DFT results

OPb (#139) | the study of doping limits (r2SCAN+rVV10, against HSE06's band edges) | p-type pinning energy relative to the VBM 0.46 eV
N8Si5Ti (#174) | the study of doping limits (r2SCAN, against HSE06's band edges) | p-type pinning energy relative to the VBM 0.27 eV | n-type doping limit below the conduction band minimum 0.04 eV
spinel CdS4Sc2 | the study of doping limits (r2SCAN+rVV10, against HSE06's band edges) | p-type pinning energy relative to the VBM 0.15 eV | n-type doping limit below the conduction band minimum -0.60 eV | larger of the n-type and p-type doping limits 0.15 eV
LuAu7Sc6O14 (P63/m) | the study of doping limits (r2SCAN, against HSE06's band edges) | p-type pinning energy relative to the VBM -1.25 eV | n-type doping limit below the conduction band minimum 2.04 eV